Simulation summary

We ran LDA on the (110) surface of rutile TiO2 (P42/mnm) (9.7 Å film) and found that its surface energy σ is 1.1 J m-2. Experimentally, TiO2 (rutile, P42/mnm) has a mean surface energy of 2.2 J/m² (calorimetry).

When the (010) facet of baddeleyite-type NbNO (10.0 Å slab) is calculated with SevenNet-0+D3(BJ) (machine-learned potential), the surface energy σ is 2.6 J m-2.

We ran PBE+D3(BJ) on the (001) facet of orthorhombic S (Cmmm) (7.7 Å slab) and found that its surface energy σ is 0.4 J m-2.

When the (001) surface of SnGeO4 (P21/c) (9.9 Å film) is calculated with rigid-ion Morse (force field), the surface energy σ is 2.1 J m-2.

We ran PBEsol on the (11-20) facet of trigonal AuCuSn2 intermetallic (P-3m1) (4.3 Å slab) (remark: doubtful: it includes the strain energy of another functional's geometry) and found that its surface energy σ is 0.8 J m-2.

When the (001) facet of tetragonal WGe2 (tungsten germanide) (I4/mmm) (4.1 Å slab) is calculated with r²SCAN (remark: doubtful: it includes the strain energy of another functional's geometry), the surface energy σ is 1.6 J m-2.

We ran PET-OMAD-S (machine-learned potential) on the (110) facet of orthorhombic ZrSi2 (zirconium silicide) (Fddd) (4.4 Å slab) and found that its surface energy σ is 1.9 J m-2.

When the (0001) facet of hexagonal close-packed Rh (6.6 Å slab) is calculated with revPBE, the surface energy σ is 2.0 J m-2.

When the (111) facet of cubic SnF2 (tin fluoride) (Fm-3m) (10.0 Å slab) is calculated with PBEsol, the surface energy σ is 0.2 J m-2.

When the (10-10) facet of trigonal AuCuSb2 (gold copper antimonide) (P-3m1) (14.9 Å slab) is calculated with PBE+D3(BJ) (remark: doubtful: it includes the strain energy of another functional's geometry), the surface energy σ is 0.8 J m-2.

When the (010) facet of orthorhombic WGeSi (Cmmm) (12.1 Å slab) is calculated with PET-MAD-S 1.6 (machine-learned potential), the surface energy σ is 1.6 J m-2.

When the (010) facet of orthorhombic TiNbSi2 (titanium niobium silicide) (Immm) (4.5 Å slab) is calculated with vdW-DF2 (remark: doubtful: it includes the strain energy of another functional's geometry), the surface energy σ is 0.9 J m-2.

When the (010) facet of orthorhombic GeZrO4 (Cmmm) (13.4 Å slab) is calculated with r²SCAN, the surface energy σ is 1.2 J m-2.

When the (11-20) facet of hexagonal CoFe intermetallic (P-6m2) (7.5 Å slab) is calculated with PBE, the surface energy σ is 2.0 J m-2.

When the (11-20) surface of FePtNi (P3m1) (6.6 Å film) is calculated with PBEsol, the surface energy σ is 2.3 J m-2.

We ran PBE on the (100) facet of orthorhombic PdNiGeSi (Pmn21) (3.4 Å slab) (remark: doubtful: it includes the strain energy of another functional's geometry) and found that its surface energy σ is 1.4 J m-2.